We ran PBEsol on D03 YMg$_3$ and found that its G$_H$ is 27.80 GPa, its aggregate Young's modulus Y (VRH) is 68.54 GPa, its elastic modulus C$_{11}$ is 60.88 GPa, its elastic modulus C$_{12}$ is 33.62 GPa, its elastic modulus C$_{44}$ is 44.64 GPa and its Poisson's ratio (Voigt–Reuss–Hill average) is 0.233. When HfZn$_2$O$_4$ in Fd-3m, cubic is calculated with PBEsol, the G$_H$ is 47.44 GPa, the aggregate Young's modulus Y (VRH) is 130.3 GPa, the elastic modulus C$_{11}$ is 208.1 GPa, the elastic modulus C$_{12}$ is 154.3 GPa and the elastic modulus C$_{44}$ is 69.36 GPa. When HgZrS$_2$ in R-3m, rhombohedral is calculated with PBEsol, the G$_H$ is 16.33 GPa, the aggregate Young's modulus Y (VRH) is 40.10 GPa, the elastic modulus C$_{11}$ is 94.96 GPa, the elastic modulus C$_{12}$ is 17.75 GPa, the elastic modulus C$_{13}$ is 2.24 GPa and the elastic modulus C$_{33}$ is 28.47 GPa. We ran MACE-MPA-0 (machine-learned potential) on La$_4$Ba$_3$O$_9$ in R3, rhombohedral and found that its G$_H$ is 29.91 GPa, its aggregate Young's modulus Y (VRH) is 80.29 GPa, its elastic modulus C$_{11}$ is 137.8 GPa, its elastic modulus C$_{12}$ is 74.71 GPa, its elastic modulus C$_{13}$ is 47.42 GPa and its elastic modulus C$_{33}$ is 148.7 GPa. When PdAu in Pmmn, orthorhombic is calculated with PET-OMAD-S (machine-learned potential), the G$_H$ is 44.04 GPa, the aggregate Young's modulus Y (VRH) is 122.1 GPa, the Poisson's ratio (Voigt–Reuss–Hill average) is 0.387, the longitudinal wave speed c$_L$ in a polycrystal is 3.854 km/s, the shear sound speed (polycrystalline) is 1.656 km/s and the Debye temperature from elastic wave velocities is 222.6 K. When AlPSe$_3$ in C2/m, monoclinic is calculated with rVV10, the G$_H$ is 10.11 GPa, the aggregate Young's modulus Y (VRH) is 26.62 GPa and the Poisson's ratio (Voigt–Reuss–Hill average) is 0.316. When Pt$_3$ZrMg$_2$ in P4/mmm, tetragonal is calculated with MACE-MPA-0 (machine-learned potential), the G$_H$ is 28.66 GPa, the aggregate Young's modulus Y (VRH) is 79.17 GPa, the elastic modulus C$_{11}$ is 113.1 GPa, the elastic modulus C$_{12}$ is 106.1 GPa, the elastic modulus C$_{13}$ is 106.4 GPa and the elastic modulus C$_{33}$ is 148.8 GPa. We ran PBEsol on Nb$_2$TaLiO$_8$ in Cm, monoclinic and found that its G$_H$ is 48.83 GPa, its aggregate Young's modulus Y (VRH) is 129.4 GPa, its highest Gamma-point phonon wavenumber of the calculated cell is 951.9 cm-1, its energy of mixing ΔE$_{mix}$ (reference states: LiNb$_3$O$_8$ and LiTa$_3$O$_8$, both in space group Cm) is 7.966 meV/atom, its Poisson's ratio (Voigt–Reuss–Hill average) is 0.326 and its longitudinal wave speed c$_L$ in a polycrystal is 6.006 km/s. We ran PBEsol on SnHgNa$_2$SSe$_3$ in Cm, monoclinic and found that its G$_H$ is 4.46 GPa, its aggregate Young's modulus Y (VRH) is 12.58 GPa, its Poisson's ratio (Voigt–Reuss–Hill average) is 0.410, its longitudinal wave speed c$_L$ in a polycrystal is 2.557 km/s and its shear sound speed (polycrystalline) is 0.997 km/s. When AgRuW$_2$ in Cmmm, orthorhombic is calculated with PET-OMAD-S (machine-learned potential), the G$_H$ is 103.9 GPa, the aggregate Young's modulus Y (VRH) is 276.6 GPa, the Poisson's ratio (Voigt–Reuss–Hill average) is 0.331, the longitudinal wave speed c$_L$ in a polycrystal is 5.088 km/s, the shear sound speed (polycrystalline) is 2.557 km/s and the Debye temperature from elastic wave velocities is 345.7 K. When CdYLa$_2$ in P4/mmm, tetragonal is calculated with PET-OMAD-S (machine-learned potential), the G$_H$ is 17.60 GPa, the aggregate Young's modulus Y (VRH) is 45.94 GPa, the elastic modulus C$_{11}$ is 54.91 GPa, the elastic modulus C$_{12}$ is 29.37 GPa, the elastic modulus C$_{13}$ is 29.15 GPa and the elastic modulus C$_{33}$ is 70.50 GPa. We ran r2SCAN on PbSi$_5$ in Imm2, orthorhombic and found that its G$_H$ is 53.67 GPa, its aggregate Young's modulus Y (VRH) is 131.2 GPa, its Poisson's ratio (Voigt–Reuss–Hill average) is 0.223, its longitudinal wave speed c$_L$ in a polycrystal is 5.961 km/s, its shear sound speed (polycrystalline) is 3.560 km/s and its Debye temperature from elastic wave velocities is 414.2 K.